DFT results

formula  space group  method  C33 [GPa]  C44 [GPa]  C66 [GPa]
spinel CdCr2Se4  Fd-3m  rVV10  87.7  31.9  31.9